First-principles data

When WV3S4Te4 in P-6m2, No. 187 is calculated with r2SCAN+D3(BJ), the formation energy per atom is -0.62 eV/atom.

We ran HSE06+D3 on CH3Cl in Cmc21, No. 36 (at 4.5 GPa) and found that its calculated energy gap is 7.26 eV.

When Ag2Bi2ZrO4Se2 in I4/mmm, No. 139 is calculated with r2SCAN, the optical absorption threshold at 10 per micron is 1.818 eV, the reflectivity at 589 nm is 33.38 %, the 589 nm refractive index is 3.479, the 193 nm refractive index is 1.893 and the optical constant k at λ = 193 nm is 1.888.

We ran PBEsol on CsBiS2 in R3m, No. 160 and found that its density is 5.686 g/cc, its mean nearest-neighbour (NN) spacing is 2.983 Å, its cell parameter a is 4.131 Å, its lattice parameter c is 24.07 Å and its ⟨d⟩ from the S site to its 3 NNs is 2.844 Å.

When MnIr4CuGa2 in P4/mmm, No. 123 is calculated with PBEsol, the volume per atom is 13.3 A^3/atom.

When Ti3Mo5 in P4/mmm, No. 123 (-1.2% biaxial strain in the (110) plane) is calculated with LDA, the D(E) averaged from about 0.2 eV below to about 0.2 eV above EF is 1.054 states/eV per atom.

We ran TPSS on MnFe4Pd2Ni in P4/mmm and found that its D(E) averaged from about 0.2 eV below to about 0.2 eV above EF is 0.703 states/eV per atom, its near-EF spin polarization is -47.45 % and its highest spin magnetic moment among all atomic sites is 3.248 Bohr magnetons.

When ordered Cs0.25Rb0.25Li0.5Br in Imm2, No. 44 is calculated with vdW-DF-C09, the conduction-band effective mass is 0.37 m₀.